Simulation summary

Compound & System & Theory & Remark & Result \\
\hline
Cl/α-cristobalite SiO$_{2}$(101) at a coverage of 4.9 nm⁻² & etch step (*O)3SiCl + HF(g) + H2O(g) → (*O)2SiClF + *OH + H2O(g) (HF breaking the Si-O back bond, with H2O as the proton's relay), lateral cell size: 1.63 nm² & HSE06-D3(BJ)//r²SCAN+rVV10 with a ωB97M-V cluster correction & r2SCAN+rVV10 missed its lab check on barriers; the product is barely a minimum & reverse barrier height measured from the adsorbed product state -0.01 eV \\
initially bare monoclinic HfO2(-111), after adding 10.7 HF per nm² & one impact of a neutral 25 eV Ar atom, at normal incidence, lateral offsets 1.26 Å from H (0.3 Å down from the top) and 1.79 Å from F (0.2 Å down from the top), surface at 0 K & r²SCAN molecular dynamics & the total energy wasn't well conserved; one trajectory, not a mean & max. recoil KE of any O slab atom 1.63 eV; max. recoil KE of any Hf slab atom 3.42 eV; max. recoil KE of any F slab atom 5.28 eV; max. recoil KE of any H slab atom 1.54 eV \\
CH$_{3}$CH$_{2}$I(ads) → CH$_{3}$CHI(ads) + H(ads) on Rh(111) at an I precoverage of 5.0 nm⁻² & periodic surface cell of 1.01 square nanometres & optB88-vdW//rev-vdW-DF2 & not checked against measurements & reaction energy relative to isolated adsorbed species, without coadsorbate interactions 0.35 eV \\
Ru(0001), with a quarter layer of O in hcp hollows (2×2) & band of the C-H stretch of CH bonded to two C and Ru (8 modes per cell) at the reacting site after the step RuCp2 → C10H9Ru* + H* (RuCp2 dissociates at a C-H bond of a ring), 1.0 nm² cell & DFT-PBEsol & not checked against measurements; the product may have lower forms & IR intensity per cell from the dynamic dipole normal to the surface 3.2 km/mol \\
near-interfacial V_O in an amorphous La$_{2}$O$_{3}$/SiO$_{2}$ bilayer, both layers amorphous & at a depth of 0.3 Å in amorphous SiO$_{2}$ from interface 1, with 2 La and 1 Si nearest neighbors & hybrid DFT (HSE06) & one site in one model; this method missed its lab check & isotropic part of the 29Si hyperfine tensor at the atom with the largest spin, charge state +1 -689.7 MHz \\
the gas-phase dissociative electron attachment e⁻ + MoCl5(py) → MoCl4(py)⁻ + Cl & py: pyridine & ωB97M-V//ωB97X-D3(BJ) & not checked against measurements; far from the other functionals & thermochemical onset at 0 K -1.08 eV \\
shorted capacitor of polar (Pca21) Hf0.5Zr0.5O2 (001) on Ti-ended TiN(111) and under Au(111) & 8 cation planes thick, ordered alloy, rock-salt TiN and fcc Au strained to fit the film, abrupt single-domain model, polarization counted from cubic fluorite, at the bottom electrode & spin-polarized r²SCAN+rVV10 on geometries relaxed without spin & the same calculation in r2SCAN+rVV10 missed its lab check; an electrode reconstructed; includes any change in the interface's bonding & n-type SBH difference between polarization states (away from minus toward the electrode) 0.92 eV \\
elementary reaction SiH$_{3}$Cl* → SiH$_{3}$* + Cl* on Si-terminated WSi$_{2}$(112) (tetragonal phase) at a preadsorbed Si coverage of 14.5 nm⁻² & periodic surface cell of 1.24 square nanometres & rev-vdW-DF2 & not checked against measurements; the surface itself rearranges; the layer rearranges into a lower form than its reference; an adsorbed state may be short-lived; the search may have missed a lower arrangement of the layer & reaction energy relative to isolated adsorbed species, without coadsorbate interactions -1.30 eV \\